LuGaO₃ (R32, No. 155); LDA (VWN); direction-averaged hole mass mh (harmonic mean) 1.970 m₀
TaNbAgCl₁₂ (P1, No. 1); HSE06+D3(BJ); maximum zone-centre vibrational frequency of the computational cell 422.7 cm⁻¹; excess enthalpy over a mechanical mixture of P1̄ Ta₂AgCl₁₂ and P1̄ Nb₂AgCl₁₂ -0.117 meV/atom
ScAuSe₂ (P3̄m1, No. 164); r2SCAN meta-GGA; V/N 21.6 A^3/atom
1T-HfSe₂ (P3̄m1, No. 164); PET-OMat-S+D3(BJ) (machine-learned potential); V/N 24.3 A^3/atom
YLu₃B₄ (Cm, No. 8); HSE06 hybrid DFT; computed band gap 0.00 eV
Li₃Zn (P4/mmm, No. 123); LDA (VWN); average DOS within approximately ±0.2 eV of the Fermi level 0.438 states/eV per atom
Ge3BiGaTe6 (R3m); rVV10 (remark: without LO-TO splitting); ω_max(Γ) 176 cm⁻¹
BSiGeP (Cc); DFT (PBEsol); V/N 15.9 A^3/atom
ScTaAl₄ (F4̄3m, No. 216); rev-vdW-DF2; computed band gap 0.00 eV
Cs₃Au₂I (Immm, No. 71), -1% [001] uniaxial strain; DFT (PBEsol) (remark: without LO-TO splitting); ω_max(Γ) 85 cm⁻¹
LaMoN2 (P4/mmm); vdW-DF-C09; V/N 14.1 A^3/atom
RuTaCN (Amm2, No. 38); HSE06 hybrid DFT; average DOS within approximately ±0.2 eV of the Fermi level 0.370 states/eV per atom